Calculated properties

Formula  Case  Method  Remark  Shift in electron barrier height (positive if the EWF increases) [eV]
interstitial B in a stack of amorphous HfO2 between TiN(001) electrodes with 5.2 more O per nm²  2.4 Å from the electrode's outer plane at interface 1, 8.6×10¹³ per cm²  HSE06  one site in one model; includes a wider rearrangement of the stack; another form of the defect shifts it differently; only its sign was checked against measurements  -0.08